{"compound": "melilite-type MnO7Si2Sr2", "system": "neutral point defect Si_Mn, relative to the pure elements, supercell of 48 atoms", "method": "PBEsol", "formation energy E_f [eV]": 1.08}
{"compound": "EuIr2Si2", "space_group": "No. 139", "system": "(100)-oriented surface, slab thickness = 6.1 Å", "method": "HSE06", "mean density of states in a window of roughly ±0.2 eV centred on E_F [states/eV per atom]": 0.514, "spin polarization around the Fermi energy [%]": 22.85, "highest spin magnetic moment among all atomic sites [μB]": 6.967}
{"compound": "barium pyrovanadate", "space_group": "No. 12", "system": "(110)-oriented surface, slab thickness = 18.5 Å", "method": "vdW-DF3-opt2", "VBM depth below vacuum [eV]": 5.84}
{"compound": "S8Se2Ta2W3", "space_group": "No. 8", "method": "PET-MAD-S 1.6 (machine-learned potential)", "remark": "doubtful: it includes the strain energy of another functional's geometry", "ΔH_f [eV per atom]": -1.00}
{"compound": "CaFeGe2Mn", "space_group": "No. 119", "system": "(100)-oriented surface, slab thickness = 3.9 Å", "method": "LDA", "total magnetic moment per atom [μB/atom]": 0.98}
{"compound": "L21 Pd2SnTi", "system": "point defect Co_Pd, on 1 of 16 sublattice sites", "method": "r²SCAN+rVV10", "mean density of states in a window of roughly ±0.4 eV centred on E_F [states/eV per atom]": 0.555}
{"compound": "Sc4TiAs5", "space_group": "I4/m", "system": "(100) surface, 8.4 Å film", "method": "HSE06", "remark": "doubtful: it includes the strain energy of another functional's geometry", "surface energy γ [J/m²]": 1.04}
{"compound": "Ge4PbSSeTe3", "space_group": "No. 8", "method": "HSE06", "theoretical band gap E_g [eV]": 0.76}